Computed values

In2SeTe2 (Cc), at 300 K by r²SCAN+rVV10 -> median MFP of heat-carrying phonons 45 nm, median velocity of the phonons responsible for heat conduction 1.4 km s⁻¹, median τ of heat-carrying phonons 29 ps